Simulation summary

- C on O's site with added H near the interface of amorphous HfO2 on amorphous InGaZn4O7, 0.2 Å into the amorphous HfO2 from interface 1: HISS (remark: one site in one model; includes a wider rearrangement of the stack; an unsure charge correction; its depth differs with its charge; the passivant doesn't stay bonded at the defect; not checked against measurements) binding energy (positive if bound) relative to a free H atom (charge +5 before and after) 3.68 eV, binding energy (positive if bound) relative to a free H atom (Fermi level at the VBM of amorphous InGaZn4O7) 5.20 eV, binding energy (positive if bound) relative to a free H atom (Fermi level at mid-gap of amorphous InGaZn4O7) 3.50 eV